DFT results

Crystal	Symmetry	Functional	Result
trigonal LiGaZrCl6	P-31c, #163	r2SCAN+rVV10	first-neighbor distance r(Zr–Cl) 2.48 angstrom; first-neighbor distance r(Li–Cl) 2.54 angstrom; first-neighbor distance r(Ga–Cl) 2.94 angstrom
monoclinic Pb2YbSbO6	C2/m, #12	r2SCAN	first-neighbor distance r(Sb–O) 1.98 angstrom; first-neighbor distance r(Yb–O) 2.19 angstrom; first-neighbor distance r(Pb–O) 2.59 angstrom
tetragonal Pt12AuIn3	P4/mmm, #123	r2SCAN	first-neighbor distance r(Pt–In) 2.82 angstrom; first-neighbor distance r(Pt–Au) 2.83 angstrom; d_NN(Pt–Pt) 2.83 angstrom
monoclinic Rb3PuO4(OH)2·H2O	P21/c, #14	r2SCAN	first-neighbor distance r(O–H) 0.97 angstrom; first-neighbor distance r(Pu–O) 1.87 angstrom; first-neighbor distance r(Rb–O) 2.85 angstrom
tetragonal RbCoBr4	I41/amd, #141	r2SCAN+U+rVV10	first-neighbor distance r(Co–Br) 2.32 angstrom; first-neighbor distance r(Rb–Br) 3.41 angstrom
hexagonal Ba2Mo3As3	P-6m2, #187	r2SCAN	d_NN(Mo–Mo) 2.65 angstrom; first-neighbor distance r(Mo–As) 2.68 angstrom; first-neighbor distance r(Ba–As) 3.19 angstrom
monoclinic Rb2GeTeSe2	C2/m, #12	r2SCAN+rVV10	first-neighbor distance r(Ge–Se) 2.30 angstrom; first-neighbor distance r(Ge–Te) 2.53 angstrom; first-neighbor distance r(Rb–Se) 3.35 angstrom
orthorhombic ZrRhAl	Pnma, #62	r2SCAN	first-neighbor distance r(Rh–Al) 2.54 angstrom; first-neighbor distance r(Zr–Rh) 2.59 angstrom
K5U2O4F9	C2/c	r2SCAN	first-neighbor distance r(U–O) 1.82 angstrom; first-neighbor distance r(U–F) 2.25 angstrom; first-neighbor distance r(K–F) 2.52 angstrom
monoclinic K2Na2Eu4Ta2O13	C2/c, #15	r2SCAN	first-neighbor distance r(Ta–O) 1.84 angstrom; first-neighbor distance r(Na–O) 2.26 angstrom; first-neighbor distance r(Eu–O) 2.35 angstrom; first-neighbor distance r(K–O) 2.80 angstrom
orthorhombic Na2LiUSe4	Fmmm, #69	r2SCAN	first-neighbor distance r(U–Se) 2.66 angstrom; first-neighbor distance r(Li–Se) 2.82 angstrom; first-neighbor distance r(Na–Se) 2.89 angstrom
Na2Mn3Br6Cl2	R-3m	r2SCAN+U+rVV10	first-neighbor distance r(Mn–Cl) 2.59 angstrom; first-neighbor distance r(Mn–Br) 2.69 angstrom; first-neighbor distance r(Na–Br) 2.93 angstrom
tetragonal Ca2MgIr4Ga3	P-4m2, #115	r2SCAN	first-neighbor distance r(Ir–Ga) 2.45 angstrom; first-neighbor distance r(Mg–Ir) 2.55 angstrom; first-neighbor distance r(Ca–Ga) 3.19 angstrom
triclinic Sc(OH)I2·5H2O	P-1, #2	r2SCAN+rVV10	first-neighbor distance r(O–H) 0.97 angstrom; first-neighbor distance r(Sc–O) 2.06 angstrom; first-neighbor distance r(H–I) 2.47 angstrom
Ba3La2Ge4	P21/c	r2SCAN	d_NN(Ge–Ge) 2.57 angstrom; first-neighbor distance r(La–Ge) 3.16 angstrom; first-neighbor distance r(Ba–Ge) 3.36 angstrom
tetragonal Fr2PdF5	P4/mmm, #123	r2SCAN	first-neighbor distance r(Pd–F) 1.96 angstrom; first-neighbor distance r(Fr–F) 3.20 angstrom
rhombohedral AgTi4Se8	R-3m, #166	r2SCAN	first-neighbor distance r(Ti–Se) 2.56 angstrom; first-neighbor distance r(Ag–Se) 2.82 angstrom
tetragonal K4LiNp3O12	I4/mmm, #139	r2SCAN+U	first-neighbor distance r(Np–O) 1.88 angstrom; first-neighbor distance r(Li–O) 2.37 angstrom; first-neighbor distance r(K–O) 3.01 angstrom
monoclinic C16H13Br2NO	P21/m, #11	r2SCAN+rVV10	first-neighbor distance r(H–O) 1.02 angstrom; first-neighbor distance r(C–H) 1.08 angstrom; first-neighbor distance r(C–N) 1.31 angstrom; first-neighbor distance r(C–O) 1.32 angstrom; d_NN(C–C) 1.38 angstrom; first-neighbor distance r(C–Br) 1.89 angstrom
Nb2WSe4S2	R3m	r2SCAN+rVV10	first-neighbor distance r(W–S) 2.45 angstrom; first-neighbor distance r(Nb–Se) 2.58 angstrom
orthorhombic Ba3In4Bi4	Immm, #71	r2SCAN+rVV10	first-neighbor distance r(In–Bi) 3.06 angstrom; first-neighbor distance r(Ba–Bi) 3.61 angstrom
hexagonal ScPdGa	P-62m, #189	r2SCAN	first-neighbor distance r(Pd–Ga) 2.61 angstrom; first-neighbor distance r(Sc–Pd) 2.80 angstrom
cubic Fr2NaPuI6	Fm-3m, #225	r2SCAN+U	first-neighbor distance r(Pu–I) 3.09 angstrom; first-neighbor distance r(Na–I) 3.13 angstrom; first-neighbor distance r(Fr–I) 4.39 angstrom
AuGaTe	P21/c	r2SCAN+rVV10	first-neighbor distance r(Au–Ga) 2.47 angstrom; first-neighbor distance r(Ga–Te) 2.70 angstrom
Rb2LiPbF6	R-3m	r2SCAN	first-neighbor distance r(Li–F) 1.78 angstrom; first-neighbor distance r(Pb–F) 2.07 angstrom; first-neighbor distance r(Rb–F) 2.88 angstrom
monoclinic Ti6CN	C2/m, #12	r2SCAN	first-neighbor distance r(Ti–N) 2.04 angstrom; first-neighbor distance r(Ti–C) 2.07 angstrom
orthorhombic YbSeO4	Cmcm, #63	r2SCAN	first-neighbor distance r(Se–O) 1.67 angstrom; first-neighbor distance r(Yb–O) 2.32 angstrom
rhombohedral Sr3ScSn6	R-3c, #167	r2SCAN	d_NN(Sn–Sn) 2.84 angstrom; first-neighbor distance r(Sc–Sn) 3.07 angstrom; first-neighbor distance r(Sr–Sn) 3.35 angstrom
tetragonal Mg5Pt4Sn	P4/mmm, #123	r2SCAN	first-neighbor distance r(Mg–Pt) 2.70 angstrom; d_NN(Sn–Sn) 3.02 angstrom
orthorhombic Ba5Cd2Sb5F	Cmcm, #63	r2SCAN+rVV10	first-neighbor distance r(Ba–F) 2.66 angstrom; d_NN(Sb–Sb) 2.82 angstrom; first-neighbor distance r(Cd–Sb) 2.92 angstrom; first-neighbor distance r(Ba–Sb) 3.46 angstrom
triclinic Ti3Ni7	P-1, #2	r2SCAN	d_NN(Ni–Ni) 2.36 angstrom; first-neighbor distance r(Ti–Ni) 2.45 angstrom
cubic Tl4CaCd3F12	Im-3m, #229	r2SCAN	first-neighbor distance r(Cd–F) 2.20 angstrom; first-neighbor distance r(Ca–F) 2.21 angstrom; first-neighbor distance r(Tl–F) 3.12 angstrom